r2SCAN+rVV10 predicts that NbPtTe5 (Cmcm) has a formation energy per atom of -0.44 eV/atom.

r2SCAN+D4 predicts that NdOSe (Cmce) has a formation energy per atom of -2.77 eV/atom.

PBEsol predicts that B4TaW2 (Immm) has a formation energy per atom of -0.55 eV/atom.

r2SCAN gives Cs2Mg3SnP4 (Cm) a formation energy per atom of -0.66 eV/atom.

r2SCAN gives Ag16Hg8AuGe7S32 (P1) a formation energy per atom of -0.25 eV/atom.

r2SCAN predicts that MgNiTb (Cmcm) has a formation energy per atom of -0.31 eV/atom.

r2SCAN predicts that Ga3Ni2 (P-3m1) has a formation energy per atom of -0.43 eV/atom.

r2SCAN predicts that NiPd3Si4 (P2_1/m) has a formation energy per atom of -0.48 eV/atom.

r2SCAN+rVV10 gives NaInO2 (R-3m) a formation energy per atom of -1.94 eV/atom.

r2SCAN gives Na2O (Fm-3m) a formation energy per atom of -1.36 eV/atom. In experiments on Na2O (Fm-3m), the formation enthalpy is -99.4 kcal/mol (anti-fluorite, 298 K).

r2SCAN gives Al4CoFe3 (P4/mmm) a formation energy per atom of -0.30 eV/atom.

r2SCANh predicts that S32SnY16Zn7 (P-43m) has a formation energy per atom of -1.97 eV/atom.